PBEsol on HSE06 geometries run on A-type lanthana, aluminum–hydrogen defect pair (Al_La–H_i), charge 0, spin 1/2, about C1 symmetry, nucleus: La with 7 O at 2.41 to 2.99 Å, 3.8 Å from the atom with the most spin (remark: this charge is never the stable one; the cell is far too small for this state; the isotropic part lacks core polarization) finished: isotropic ¹³⁹La hyperfine coupling a = 34.0 MHz, axial ¹³⁹La hyperfine coupling b (A∥ = a + 2b) = 9.79 MHz